Simulation summary

bare (0001) face of low quartz (SiO$_{2}$) terminated by siloxane groups, reaction ZrCl4 → ZrCl3* + Cl* (dissociative adsorption), 1.44 nm² cell / r2SCAN+rVV10 (remark: this method missed its lab check on barriers; another bond may react more easily; may be largely strain) / E$_{a}$ (reverse) 0.01 eV
amorphous Si$_{2}$N$_{2}$O with surface concentrations [NH$_{2}$] = 1.7 nm⁻², [OH] = 3.4 nm⁻² and [NH] = 3.4 nm⁻², etch step (*NH)2(*O)SiF + HCl(g) → (*NH)(*O)SiClF + *NH2 (HCl breaking the Si-N back bond), at the Si that starts bonded to F at 1.59, O at 1.64, N at 1.69 and N at 1.71 Å, whose 1.71 Å bond breaks, 1.18 nm² cell / r2SCAN+rVV10 (remark: this method missed its lab check on barriers; a higher saddle may lie on the way; its edge-sharing tetrahedra may be unusually reactive; one patch of a glass that a learned potential made; one site of one small amorphous model; the saddle covers only a later part of the step; the saddle covers only part of the step; the surface is metastable, as it has a lower form) / E$_{a}$ (reverse) 0.86 eV
fluorinated m-HfO$_{2}$($\bar{1}$11), F areal density 18.3 × 10¹⁴ cm⁻², etch step HCl(g) → Cl (on 1 Hf) + H (on 1 O), with the surface's Hf-F and Hf-F formed, and O-Hf and Hf-F parted (HCl splitting its H-Cl bond, starting over Hf and O), 1.31 nm² cell / HSE06-D3(BJ)//r2SCAN+rVV10 (remark: not checked against measurements; a higher saddle may lie on the way; the saddle covers only a later part of the step; the saddle covers only part of the step; the surface is metastable, as it has a lower form) / E$_{b}$,rev 0.09 eV
a Si dangling bond (backed by three O) near the interface of SiO2 on the polar faces of 4H-SiC, 4.6 Å into the amorphous SiO2 from interface 1, the Si face, (0001), of 4H-SiC against SiO2, total charge 0, reaction: Si• + H2S → Si-SH + H / HSE (remark: one path at one site in one model; an end point may not be fully relaxed; not checked against measurements) / E$_{TS}$ − E$_{FS}$ 0.09 eV
NH$_{2}$/NH-terminated β-Si$_{3}$N$_{4}$(0001) (6.0 NH$_{2}$/nm², 6.0 NH/nm²), etch step (*N)2(*NH)Hf(NH2) + HF(g) → (*N)2(*NH)HfF + NH3(g) (HF replacing NH2; Hf in place of the reacting Si atom; the site also has a dative bond to *NH), 1.50 nm² cell / rev-vdW-DF2//r2SCAN+rVV10 (remark: r2SCAN+rVV10 missed its lab check on barriers; a higher saddle may lie on the way; the saddle covers only a later part of the step; the saddle covers only part of the step; the saddle may be that of another motion) / ΔE‡_rev (adsorbed products → TS) 0.21 eV
regular Si-O bond near the interface of SiO2 on relaxed Si0.25Ge0.75(001), 0.4 Å into the Si0.25Ge0.75 from interface 1, total charge 0, reaction: Si-O + H2 → Si-H + H-O / HISS (remark: one path at one site in one model; the products have a lower arrangement; not checked against measurements) / E$_{TS}$ − E$_{FS}$ 1.03 eV / energy of the final state relative to the initial state 1.32 eV
threefold-coordinated Si atom bonded to two Si and one O, close to the HfSiO$_{4}$/Si(001) interface, 0.7 Å into the Si from interface 1, the upper (001) face of Si against HfSiO4, total charge 0, reaction: Si-H + HCl → Si-Cl + H2 / r²SCAN (remark: one path at one site in one model; the products have a lower arrangement; not checked against measurements) / E$_{TS}$ − E$_{FS}$ 1.50 eV / energy of the final state relative to the initial state -0.80 eV
Ti(0001) at a terrace loading of 3.4 I/nm², etch step *TiI2 + *I → TiI3(g) (the Ti is an adatom, and takes I from the terrace), 1.19 nm² cell / RPBE//r2SCAN+rVV10 (remark: not checked against measurements; its electronic state is in doubt; r2SCAN+rVV10's magnetism here may be an artefact; the product is barely a minimum; the saddle may be that of another motion) / barrier for the reverse step, starting from the adsorbed products 0.01 eV